Compound, Space group, Case, Functional, Remark, Result
monoclinic HfO2, P21/c, "Al on Hf's site, charge +1", PBEsol, "rough, as a distortion around the defect is nearly unstable", k_stretch(Al–O) for the 7th nearest O 0.8 eV/Å²
bixbyite In2O3, Ia-3, "Al on In's site, S6-symmetric In site, charge +2", HSE06, "rough, as an atom is too loosely held to be harmonic", Al–O stretching force constant for the nearest O atom 8.1 eV/Å²; Al–O stretching force constant for the 2nd nearest O atom 7.3 eV/Å²; Al–O bond-stretching force constant k (3rd closest O atom) 9.3 eV/Å²; k_stretch(Al–O) for the 4th nearest O 0.1 eV/Å²; k_stretch(Al–O) for the 5th nearest O -0.7 eV/Å²; k_stretch(Al–O) for the 6th nearest O -0.4 eV/Å²